At the the study of a defect in DD-RSH-CAM (with r²SCAN+rVV10's lattice and size correction) level, H in an interstitial position in AlGa11O18 (P3, #143) shows a DD-RSH-CAM donor ionization energy of interstitial hydrogen (level below E_C) of 0.25 eV, a defect acceptor level above the VBM (DD-RSH-CAM) of 6.01 eV, a deepest defect level from the nearest band edge (DD-RSH-CAM) of 0.25 eV and a DD-RSH-CAM formation energy of H_i⁺ at the VBM referenced to H2 gas of -3.06 eV. At the the study of a defect in DD-RSH-CAM (with r²SCAN+rVV10's lattice and size correction) level, H in an interstitial position in SnHfO4 (P2_12_12, #18) shows a DD-RSH-CAM donor ionization energy of interstitial hydrogen (level below E_C) of 0.39 eV, a defect acceptor level above the VBM (DD-RSH-CAM) of 5.80 eV, a deepest defect level from the nearest band edge (DD-RSH-CAM) of 0.39 eV and a DD-RSH-CAM formation energy of H_i⁺ at the VBM referenced to H2 gas of -3.41 eV. At the the study of a defect in DD-RSH-CAM (on r²SCAN+rVV10's structures) level, H in an interstitial position in In2BiO2F5 (Pnma, #62) shows a DD-RSH-CAM donor ionization energy of interstitial hydrogen (level below E_C) of 0.26 eV, a defect acceptor level above the VBM (DD-RSH-CAM) of 4.79 eV and a deepest defect level from the nearest band edge (DD-RSH-CAM) of 0.26 eV. According to the study of a defect in DD-RSH-CAM (with r²SCAN+rVV10's lattice and size correction), H in an interstitial position in Ga2BeO4 (Pnma, #62) has a DD-RSH-CAM donor ionization energy of interstitial hydrogen (level below E_C) of 0.90 eV, a defect acceptor level above the VBM (DD-RSH-CAM) of 6.13 eV, a deepest defect level from the nearest band edge (DD-RSH-CAM) of 0.90 eV and a DD-RSH-CAM formation energy of H_i⁺ at the VBM referenced to H2 gas of -3.04 eV. At the the study of a defect in DD-RSH-CAM (with r²SCAN's lattice and size correction) level, H in an interstitial position in GaCd4MgLi7Ge3O16 (P1, #1) shows a DD-RSH-CAM donor ionization energy of interstitial hydrogen (level below E_C) of 0.58 eV, a defect acceptor level above the VBM (DD-RSH-CAM) of 4.89 eV, a deepest defect level from the nearest band edge (DD-RSH-CAM) of 0.58 eV and a DD-RSH-CAM formation energy of H_i⁺ at the VBM referenced to H2 gas of -2.95 eV. At the the study of a defect in DD-RSH-CAM (on r²SCAN+rVV10's structures) level, H in an interstitial position in InLiOF2 (Pnma, #62) shows a DD-RSH-CAM donor ionization energy of interstitial hydrogen (level below E_C) of 1.38 eV, a defect acceptor level above the VBM (DD-RSH-CAM) of 5.88 eV and a deepest defect level from the nearest band edge (DD-RSH-CAM) of 1.38 eV. At the the study of a defect in DD-RSH-CAM (with r²SCAN+rVV10's lattice and size correction) level, H in an interstitial position in Sn3O4F4 (P2/c, #13) shows a DD-RSH-CAM donor ionization energy of interstitial hydrogen (level below E_C) of 0.19 eV, a deepest defect level from the nearest band edge (DD-RSH-CAM) of 0.19 eV and a DD-RSH-CAM formation energy of H_i⁺ at the VBM referenced to H2 gas of -5.52 eV.